Computed values

We ran r2SCAN meta-GGA on Cr3IrO6F2 in Cmmm, no. 65 and found that its largest site-resolved magnetic moment is 2.28 Bohr magnetons, its saturation magnetization is 0.67 T, its magnitude of the spin polarisation P at the Fermi energy is 100 % and its E(lowest non-FM order) − E(FM) is 35 meV per magnetic atom.